niobium rhenium sulfide (NbReS4), nanosheet, biaxially strained in plane by +2.4%
functional: DFT-PBE
electron affinity (EA): 4.83 eV

ordered Ga0.75Al0.25P [Cm]
functional: DFT (LDA)
cell volume per atom: 19.7 Å³/atom

niobium nickel germanide (Nb9Ni4Ge) [I4/mcm]
functional: DFT-PBE
highest spin moment of any atom: 0.000 μ_B

InGa2AlO6 [R3], -2.25% uniaxial strain along [1-100], other dimensions held
functional: PBE+D3(BJ)
remark: doubtful
direction-averaged hole mass mh (harmonic mean): 1.419 m₀

HfZrV2Si4 [Pmmm], on the lattice of HfZrTi2Si4
functional: optB86b-vdW
calculated bandgap energy: 0.00 eV

ordered Mg0.5Zn0.5Ga0.5Al1.5O4 [R3m]
functional: AM05
calculated bandgap energy: 3.98 eV

HfZr [Pm-3m], at 3 GPa
functional: PET-OMat-S (machine-learned potential)
cell volume per atom: 21.7 Å³/atom

vanadium tungsten telluride (VWTe4), nanosheet, fixed TaWTe4 cell
functional: DFT-PBEsol
DOS within ~0.2 eV of EF: 0.515 states/eV per atom
spin polarization around the Fermi energy: -24.94 %
highest spin moment of any atom: 0.692 μ_B

cubic Ag2O
functional: DFT (LDA)
softest optical mode frequency at q = 0 (negative if unstable): 41.10 cm^-1

hafnium molybdenum nitride (HfMoN2) [P-3m1]
functional: DFT-PBE
average Fermi velocity: 3.655 10⁵ m/s

barium palladium tungsten oxide (Ba2PdWO6) [Fm-3m]
functional: DFT-r2SCAN
DOS within ~0.2 eV of EF: 0.323 states/eV per atom
C11: 101.3 GPa
C12: 158.4 GPa
C44: 55.64 GPa

ordered Mg0.5Zn0.5SiO3 [R3]
functional: DFT-HSE06
calculated bandgap energy: 6.93 eV

ordered Ba0.5Sr0.5HfO3 [P4/mmm]
functional: HSE06@PBE
calculated minimum direct band gap: 5.501 eV

WMoS4 [Pm]
functional: PET-MAD-S 1.6 (machine-learned potential)
remark: doubtful: it includes the strain energy of another functional's geometry
enthalpy of formation: -0.80 eV atom⁻¹

barium bismuth oxide (Ba2Bi2O5) [P21/c]
functional: BLYP
CBM effective mass: 0.58 m₀

platinum sulfide (PtS) [P42/mmc], +1.5% (001) biaxial strain, out-of-plane dimension fixed
functional: DFT-PBEsol
softest optical mode frequency at q = 0 (negative if unstable): 105.8 cm^-1

MgCd2TeO6 [Fm-3m]
functional: LAK
cell volume per atom: 11.9 Å³/atom

intermetallic NiPt [R-3m], fixed NiCu cell
functional: DFT-r2SCAN
calculated bandgap energy: 0.00 eV
measured: unstrained Pt0.5Ni0.5 (alloy, disordered fcc, Fm-3m): band gap 0 eV (a metal, no gap)

niobium oxide (Nb2O5) [Pmmn], +2.4% isotropic strain within the (001) plane
functional: DFT-PBE
calculated bandgap energy: 2.07 eV
measured: Nb2O5 (phase not stated): band gap 3.4 eV (n-type)

BeGeS3 [R3m], -2.4% (0001) biaxial strain, out-of-plane dimension fixed
functional: PBE+D3(BJ)
elastic strain energy: 18.03 meV atom⁻¹
average of the two in-plane principal stresses (tension taken as positive): -6.705 GPa

aluminum molybdenum oxide (Al2MoO6) [P42/mnm]
functional: DFT-PBE
calculated bandgap energy: 0.86 eV

SnHfSi2O8 [Pmmm], fixed SnGeSi2O8 cell
functional: HSE06@PBE
calculated bandgap energy: 3.93 eV

24R-SiC [R3m], +2.4% biaxial strain in the (0001) plane
functional: DFT (LDA)
average of the two in-plane principal stresses (tension taken as positive): 13.28 GPa

pseudocubic CdIn2Se4, uniaxially strained by -3.6% along [100]
functional: DFT-PBEsol
remark: without LO-TO splitting
highest optical phonon frequency at Γ: 213 cm^-1